reaction AlH(N(CH3)2)2* → Al(N(CH3)2)2* + H* on Al-terminated γ-TiAl(110) by harmonic transition-state theory on optB88-vdW//rev-vdW-DF2 (remark: the same calculation in rev-vdW-DF2 missed its lab check on barriers) => log10 k_fwd (s⁻¹) at 200 °C 11.3, log10 k_fwd (s⁻¹) at 300 °C 11.8, log10 k_fwd (s⁻¹) at 400 °C 12.2, log10 of the reverse rate coefficient in s⁻¹ per surface site at 300 °C, for unit coverages of the reacting species 8.6, log10 of the reactive sticking coefficient at 300 °C 0.0
reaction RuO(Cp)* → Ru(Cp)* + O* on Ru(10-15) by r2SCAN+rVV10//rev-vdW-DF2 (remark: the same calculation in rev-vdW-DF2 missed its lab check) => forward barrier Ea,fwd, referenced to the adsorbed reactant 0.14 eV
cleavage of bromine from surface-bound Al(C2H5)Br, with Al(C2H5) and Br both staying adsorbed, on Al3Ti(110) terminated by aluminum by r2SCAN+rVV10//rev-vdW-DF2 (remark: this method puts whole depositions too far uphill) => reaction energy at infinite separation of the adsorbed species 0.21 eV
SiMe3(NEt2) adsorbed on Si(100)-(2×1), with one OH and one H on each dimer, and every OH on the same side of the row, coverage 0.85 per nm², intact by rev-vdW-DF2//r2SCAN+rVV10 (remark: not checked against measurements) => Ead (negative values indicate attraction to the surface) -0.81 eV
211 MAX phase V2AlC, single-crystalline, (11-20) top surface, I ∥ [1-100], specularity parameter p = 0 at all surfaces by r2SCAN + a Boltzmann size-effect model (remark: not checked against measurements; its bulk resistivity comes from a calculation that missed its lab check) => resistivity of a 5 nm wide square wire at 295 K 28.1 μΩ·cm, resistivity of a 10 nm wide square wire at 295 K 21.0 μΩ·cm, resistivity of a 20 nm wide square wire at 295 K 17.3 μΩ·cm
Mo((CH3)3CN)2(CH3NCH2)(N(CH3)2) adsorbed on Si-terminated Mo5Si3(110) by rev-vdW-DF2 => net QTAIM charge on the adsorbate -1.60 e, ΔΦ (after minus before adsorption) at one adsorbate per 1.68 nm² -1.21 eV, upper end of the adsorbate's harmonic vibrational spectrum 3051 cm^-1
gas-phase reaction Rh(acac)(cod) → Rh(cyclo[CH2CH2CHCHCH2CHCHCH])(acac) + H, acac: acetylacetonate, cod: 1,5-cyclooctadiene by rev-vdW-DF2//PBE0-D3(BJ) (remark: not checked against measurements) => molar reaction enthalpy at 298 K 360.0 kJ/mol
Al-doped polar orthorhombic (Pca2_1) HfO2 with Al on 6.25% of cation sites, compensating vacancies on 1.56% and uncompensated vacancies on 1.56% of the O sites, fully relaxed Hf30Al2O62 supercell, one special quasi-random structure by r2SCAN+rVV10 => ρ 10.171 g/cm^3, effective frequency of the polar phonons 298 cm^-1
dissociation of adsorbed PH3 into adsorbed PH2 and H on the Al/Rh-terminated RhAl(110) surface by RPBE//rev-vdW-DF2 (remark: not checked against measurements) => reaction energy at infinite separation of the adsorbed species -0.49 eV
CuAl2 in I4/mcm, no. 140, iron diffusing by the vacancy mechanism, substitutional on the Al site, paired with V_Al by r2SCAN (remark: this method missed its lab check; an upper bound; a lower path may be missing) => diffusion activation energy at constant vacancy concentration 0.88 eV
SiO2/4H-SiC structure (polar faces) after nitridation, mean line of the regular O atoms inside the amorphous SiO2 in a stack by r2SCAN ΔSCF on HSE06 geometries (remark: one small model of the interface) => O 1s core-level binding energy referenced to the VBM of 4H-SiC and calibrated against one experimental peak 531.33 eV
K adatom on a freestanding 1T-phase SnS2 monolayer by HSE06 (remark: depends on the cell's size; such values missed their lab check) => (0/1-) acceptor level above the valence band 2.75 eV, (0/1-) acceptor level below the conduction band -0.22 eV, ε(0/-1) − E_vac -4.70 eV
NO* → N* + O* on Al/Ni-terminated NiAl(110) by RPBE//rev-vdW-DF2 => forward barrier Ea,fwd, referenced to the adsorbed reactant 0.35 eV
3-atom Cu cluster on bare C54-TiSi2(001), best structure found, including reacted configurations by PBEsol (remark: the same calculation in r2SCAN+rVV10 missed its lab check; may include a change of the surface itself; it reacts with the surface, and a lower structure may well be missing; the thin slab distorts; the surface is metastable, as it has a lower form) => −E_form per atom of the adsorbed cluster, relative to isolated adatoms (positive = stable) -0.07 eV, E_form per atom (vs. bulk metal) 0.08 eV, E_bind per atom, free-atom reference (positive = stable) 3.99 eV
gaseous SOF3, name: trifluorooxosulfur by r2SCAN-D4//ωB97X-D3(BJ) (remark: this method's mean absolute error is over its lab check's limit) => EA_ad 4.06 eV
CH3OH adsorbate on Ir(211) by r2SCAN+rVV10//rev-vdW-DF2 (remark: the same calculation in rev-vdW-DF2 missed its lab check on binding energies) => G_ads (harmonic), 10 Pa, 200 °C 0.08 eV, G_ads (harmonic), 10 Pa, 300 °C 0.31 eV, G_ads (harmonic), 10 Pa, 400 °C 0.54 eV
wurtzite GaN, Ga_N defect, charge +3, spin 1/2, about Cs symmetry, nucleus: Ga with 4 N at 1.92 to 1.96 Å, 4.63 Å from the atom with the most spin, mean of 2 alike by DD-PBE0 on HSE06 geometries (remark: this charge is never the stable one; the sign means little, as η is near 1) => ⁶⁹Ga quadrupolar coupling constant CQ 12.6 MHz
amorphous 2:1:1 indium-gallium-zinc oxide, In atom (bonded to 5 O; 2.65 Å from the defect) at an O vacancy holding one H (charge +1; as H on metal; the missing O was bonded to 3 In and 1 Zn; nearest metals Zn at 1.9 Å, In at 2.1 Å, In at 2.5 Å, In at 2.6 Å and Zn at 3.5 Å) by LAK on r2SCAN geometries (remark: such values missed their lab check, which had only other elements; a learned potential made the glass) => ¹¹⁵In quadrupolar coupling constant C_Q 391 MHz
gas-phase ion-pair formation e⁻ + HfH(NMe2)3 → HfH(NMe2)2⁺ + NMe2⁻ + e⁻ by r2SCAN-D4//ωB97X-D3(BJ) (remark: not checked against measurements) => thermodynamic threshold energy at 0 K 9.42 eV
amorphous form of InGaZnO4, Ga atom (bonded to 4 O; 2.58 Å from the defect) at an O vacancy holding two H (charge +2; as one H on metal and a hydroxyl; the missing O was bonded to 1 Ga and 3 Zn; nearest metals Zn at 1.8 Å, Zn at 1.9 Å, Zn at 2.7 Å, Ga at 3.1 Å and In at 3.4 Å) by HSE06 on r2SCAN geometries (remark: such values missed their lab check; a learned potential made the glass) => ⁷¹Ga C_Q 23.3 MHz
SiC in F-43m, no. 216, Si-site C at the (111) ESF, charge state 0 by HSE06 on r2SCAN geometries (remark: not checked against measurements) => ΔE_seg (site adjacent to the fault plane, nearest position, negative = segregation favored) -0.009 eV, segregation energy at the lowest-energy site near the fault (negative = bound) -0.020 eV
the aqueous equilibrium [Cr(H2O)6]³⁺ + C3H4N2 ⇌ [Cr(C3H4N2)(H2O)5]³⁺ + H2O, ligand, in any protonation state: imidazole by ωB97M-V/SMD//B3LYP-D4 with no outer waters (remark: this method missed its lab check; the method's mean absolute error on like measurements is 8.1 log units) => log₁₀ K_bind (25 °C) 6.6, standard Gibbs energy of reaction (ΔrG°) at 25 °C -37.9 kJ/mol
freestanding MgO thin film with (110) surfaces and 5 cation layers derived from the Fm-3m rocksalt structure, pristine surface by r2SCAN+rVV10 (remark: not checked against measurements) => interlayer spacing between cation layers 1 and 2 (numbered from the surface, averaged over both faces) 1.298 angstrom, interlayer spacing between cation layers 2 and 3 (numbered from the surface, averaged over both faces) 1.541 angstrom
β-Si3N4 in P63/m, Pt on Si's site, with the pure elements as reservoirs by rev-vdW-DF2 with HSE06 band edges (remark: not checked against measurements) => formation energy with the Fermi level at midgap 8.01 eV, thermodynamically stable charge state at EF = E_VBM + Eg/2 -1 e
gas-phase reaction WBr5 + SiH4 → WHBr4 + SiH3Br by transition-state theory on ωB97M(2)//PBE0-D3(BJ) (remark: not checked against measurements; spin-orbit coupling is treated only roughly) => lg(k′/s⁻¹) at 200 °C and 100 Pa coreactant partial pressure, pseudo-first-order -3.9, lg(k′/s⁻¹) at 300 °C and 100 Pa coreactant partial pressure, pseudo-first-order -2.8, lg(k′/s⁻¹) at 400 °C and 100 Pa coreactant partial pressure, pseudo-first-order -1.9
(101)-oriented α-cristobalite SiO2 with a single-silanol surface concentration of 4.9 × 10¹⁴ cm⁻², surface O atom (bonded to Si, and to Al of the adsorbate; 0.3 Å below the adsorbate-free surface's top heavy atom) beside reacted Al(NEt2)3 (turned into C12H31AlN3 (with H from the slab, on O)), 0.61 nm⁻² coverage by r2SCAN on r2SCAN+rVV10 geometries (remark: other products may be lower) => O Bader charge (ground state) -1.63 e, O Bader charge (core-hole state, incl. hole charge) -0.90 e
Sc–Ag pair (neutral atoms, isolated), most stable electronic state found by scalar-relativistic r2SCAN => HOMO eigenvalue at an interatomic distance of 2 Å -3.28 eV, HOMO eigenvalue at an interatomic distance of 2.2 Å -3.32 eV, HOMO eigenvalue at an interatomic distance of 2.4 Å -3.39 eV
solid W(C5H12N2S)(CO)5 (C5H12N2S has SMILES CN(C)C(=S)N(C)C), molecular crystal in the P21/c structure, primitive cell of 4 formula units by r2SCAN+rVV10//rev-vdW-DF2 (remark: the same calculation in rev-vdW-DF2 missed its lab check on differences between like compounds) => electronic sublimation energy (no vibrational corrections) 144.2 kJ/mol, Δ_subH at 298 K 138.7 kJ/mol
the gas-phase ligand exchange NbBr5 + SiH3N(CH3)2 → Nb(N(CH3)2)Br4 + SiH3Br by PW6B95-D3(BJ)//ωB97X-D3(BJ) (remark: not checked against measurements) => activation enthalpy at 298 K relative to the separated reactants on the singlet surface 15.5 kJ/mol
gaseous SiMeI, name: iodo(methyl)silicon by ωB97M-V//ωB97X-D3(BJ) => ground-state spin multiplicity (2S + 1) 1
a free-standing (-101) film of 8 cation layers cut from monoclinic (P21/c) HfO2, with 1 HF taken up on each face per 35 Å² cell by HSE06 on r2SCAN+rVV10 geometries (remark: not checked against measurements; sensitive to the arrangement of H) => unsigned vacuum potential jump ΔV_vac between opposite faces 0.00 eV, ionisation energy change ΔIE from the bare film (bulk band-edge reference, two-face average) 0.72 eV
amorphous In-Zn oxide (In:Zn = 2:1), Zn atom (bonded to 4 O; to 5 O without the defect; 3.92 Å from the defect) at an O vacancy (charge +2; the missing O was bonded to 3 In; nearest metals In at 2.1 Å, In at 2.6 Å, In at 3.4 Å, In at 3.5 Å and In at 3.5 Å) by r2SCAN (remark: such values missed their lab check; a learned potential made the glass) => C_Q(⁶⁷Zn) 14.9 MHz, electric field gradient asymmetry parameter 0.10